Computed values

Task: estimate the HSE06 ΔSCF on r²SCAN geometries result for Cl on O's site next to Si on Zr's site in monoclinic ZrO2 (P21/c) (charge -1, on the O site with 3 Zr at 2.05 to 2.16 Å, atom: Zr with 6 O at 2.09 to 2.33 Å and 1 Cl at 2.76 Å, 2.8 Å from the defect) (remark: such values missed their lab check, which had only other elements).
Answer: core-level Zr 3d binding-energy shift (relative to the perfect crystal) -0.50 eV

Task: estimate the HSE06 ΔSCF on r²SCAN geometries result for Sn replacing Hf paired with Zr replacing Hf in monoclinic HfO2 (charge 0, atom: Zr with 7 O at 2.05 to 2.27 Å, part of the defect) (remark: such values missed their lab check, which had only other elements).
Answer: core-level Zr 3d binding-energy shift (relative to Zr on Hf's site at charge 0) 0.04 eV